Simulation summary

PBE0@PBE predicts that LiAgF4 [P21/c] (+4.5% uniaxial strain along [100]) has a computed energy gap of 4.53 eV.
PBE predicts that Cs3KAg2Sb2 [Pm] (-3% biaxial strain in the (001) plane) has a computed energy gap of 1.08 eV.
r²SCAN+rVV10 predicts that Al2PSb [R3m] (-1% biaxial strain in the (0001) plane) has a computed energy gap of 0.61 eV.
HSE06@PBE gives Li2TaNbO6 [I4mm] (+1.5% biaxial strain in the (001) plane) a computed energy gap of 3.79 eV.